First-principles data

Crystal & Space group & System & Functional & Average volume per atom [Å³ per atom] \\
\hline
orthorhombic ordered Cs0.6Li0.4I & Imm2 & - & r2SCAN & 43 \\
WS3 & P6/mmm & - & PBEsol & 27 \\
BaCuP & P63/mmc & - & PET-MAD-S 1.6 (machine-learned potential) & 23 \\
hexagonal AgCu2Sn2 & P-6m2 & - & r2SCAN & 19 \\
tetragonal MoGaAs & P4/nmm & - & PET-OMat-S (machine-learned potential) & 16 \\
monoclinic La2Ag2O5 & C2/m & -4.5% biaxial strain parallel to (100) & r2SCAN+D4 & 14 \\
trigonal ordered Zn0.5Hg0.5Te & P3m1 & -1.5% biaxial strain parallel to (11-20) & PBEsol & 31 \\
tetragonal CdCuOS & P4/nmm & - & PBEsol & 16 \\
rhombohedral ordered Sn0.25Si0.25Ge0.5 & R3m & -1.5% biaxial strain parallel to (0001) & PBEsol & 24 \\
monoclinic LaYTl2Te3S & Pm & - & PBEsol & 33 \\
triclinic MgHgGe2As3P & P1 & - & PET-OMAD-S+D3(BJ) (machine-learned potential) & 23 \\
monoclinic Cd4SSe2Te & P2/m & - & r2SCAN & 24 \\
Sr2CaSe3 & P-3m1 & - & WC & 28 \\
K2GaCoO4 & Pm & - & HSE06 & 18 \\
Ta2Al & Cmcm & - & r2SCAN+D3(BJ) & 17 \\
tetragonal RbLiH2Cl4 & I422 & - & r2SCAN & 23 \\